Simulation summary

According to r²SCAN, Ag at the coincidence interface of Mo(110) with Ti-terminated TiN(111) (most stable site, one solute atom per 0.98 nm², matched at 14:13 surface cells, rotated by 0.8°, TiN strained by 0.2% and -2.7%) (remark: an idealized interface, with no sites tried inside the TiN) has a smallest Ag-Ti spacing around the Ag solute of 2.67 Å, a smallest Ag-Mo spacing around the Ag solute of 2.77 Å, a smallest Ag-N spacing around the Ag solute of 3.43 Å, a Bader charge of the Ag solute of -0.87 e, a local magnetic moment of the Ag solute from Hirshfeld analysis of 0.00 Bohr magnetons and a Voronoi atomic volume of segregated Ag of 16.9 Å³.